Calculated properties

1. LaOBiTe2 [P4/nmm], (110) surface, 4.2 Å film: r2SCAN (remark: doubtful: the cells may differ in a second way, such as a distortion that only some of them made, so their differences needn't come from the stated change) theoretical smallest direct gap 0.881 eV